Simulation summary

At the a mean-field microkinetic model on RPBE//rev-vdW-DF2 (worse than guessing on published processes) level, thermal ALD of Rh on Rh(111) from Rh(EtCp)(CO)2, then O3, then H2 (doses: 10 Pa for 2 s then 100 Pa for 10 s then 100 Pa for 10 s, with 5 s purges) (remark: this model missed its lab check; depends on steps whose barriers are unknown; the model has no sink for the precursor's carbon, so any that stays limits growth; unlimited, CVD-like growth from an endless supply of gas, with solid C favoured) shows a net Rh gain per ALD cycle at a substrate temperature of 200 °C of 520 atoms/nm², a net Rh gain per ALD cycle at a substrate temperature of 300 °C of 1500 atoms/nm² and a net Rh gain per ALD cycle at a substrate temperature of 400 °C of 890 atoms/nm².